Computed values

Crystal	Symmetry	Case	Functional	Remark	Result
F1 O2 Rb1 Se1	P2₁/m, no. 11	(001) biaxial strain, ε = -1.6%	r2SCAN meta-GGA	-	energy relative to the unstrained cell 2.319 meV/atom; mean in-plane stress, positive in tension -0.941 GPa
ordered InTe₀.₅S₀.₅	Ima2, no. 46	+2.4% biaxial (001) strain at constant perpendicular cell length	PET-OMat-S (machine-learned potential)	-	energy relative to the unstrained cell 4.810 meV/atom; mean in-plane stress, positive in tension 0.990 GPa
paramontroseite VO₂	Pnma, no. 62	(010) biaxial strain, ε = -0.8%	MACE-MPA-0 (machine-learned potential)	doubtful: it relaxed to a cell whose proportions differ from the given one's by over 8%	energy relative to the unstrained cell 0.949 meV/atom; mean in-plane stress, positive in tension -1.672 GPa
Co5 Ni1 Rh4	P6̄m2, no. 187	+3% axial strain along [112̄0] at fixed cross-section	PET-OMat-S (machine-learned potential)	-	energy relative to the unstrained cell 11.25 meV/atom; uniaxial stress, positive in tension 9.227 GPa
Cl2 Cu1	-	two-dimensional (2D) nanosheet, uniaxial strain of +2.4% in the sheet plane, transverse to the shortest primitive vector	r2SCAN meta-GGA	-	energy relative to the unstrained cell 0.322 meV/atom; uniaxial stress, positive in tension 0.263 N/m
Mn1 Pd4	P1̄, no. 2	[010] axis strained uniaxially by +0.5%	PET-OMat-S (machine-learned potential)	-	energy relative to the unstrained cell 0.145 meV/atom; uniaxial stress, positive in tension 0.614 GPa
Ge4 N8 Pb1 Si1	I4̄, no. 82	+1.6% axial strain along [001] at fixed cross-section	DFT (PBEsol)	-	energy relative to the unstrained cell 1.822 meV/atom; uniaxial stress, positive in tension 3.727 GPa
Sn7Se5Te2	R-3m	+2.25% shear strain between [0001] and [1-100]	MACE-MPA-0 (machine-learned potential)	-	energy relative to the unstrained cell 1.526 meV/atom; shear stress 0.746 GPa
Cu1 Np1 O1 P1	P4/nmm, no. 129	+2.4% axial strain along [001] at fixed cross-section	PET-OMat-S (machine-learned potential)	-	energy relative to the unstrained cell 4.291 meV/atom; uniaxial stress, positive in tension 3.959 GPa
Au1 Eu2 Ge1	Fm3̄m, no. 225	[001], [110] shear strain component = +2.25%	PET-OMat-S (machine-learned potential)	-	energy relative to the unstrained cell 1.117 meV/atom; shear stress 0.610 GPa
O7 Sr2 Ta2	Cmc2₁, no. 36	[010] axis strained uniaxially by +1.5%	r2SCAN meta-GGA	-	energy relative to the unstrained cell 1.359 meV/atom; uniaxial stress, positive in tension 2.388 GPa
cubic perovskite KTaO₃	-	(110) biaxial strain, ε = +1%	r2SCAN meta-GGA	-	energy relative to the unstrained cell 3.053 meV/atom; mean in-plane stress, positive in tension 4.069 GPa